First-principles data

With DFT-PBEsol, we obtain for BiSeCl (Pnma) an electron effective mass m* of 0.33 m_0.
With DFT-r2SCAN, we obtain for Cu<sub>2</sub>AlBSe<sub>4</sub> (I-4) an electron effective mass m* of 0.16 m_0.
With HISS, we obtain for a nanosheet of ZrS<sub>2</sub> (R-3m) (2 layers) an electron effective mass m* of 0.48 m_0.
With HLE17, we obtain for Be<sub>2</sub>CdSe<sub>3</sub> (Fdd2) an electron effective mass m* of 0.25 m_0.